First-principles data

- tetragonal BiScO4 in I41md, #109: HSE theoretical smallest direct band-gap energy Eg,dir 1.40 eV